When the conversion of HF and Si(NH2)3(OSiH3) to SiF(NH2)3 and SiH3(OH) in an aqueous medium (undissociated molecules at 1 mol/L in pure water, no explicit solvent) is calculated with r²SCAN-D4/SMD//B3LYP-D4 (remark: checked against only a few measurements; the continuum hydrates HF too weakly), the reaction free energy at 25 °C is -40.5 kJ mol⁻¹.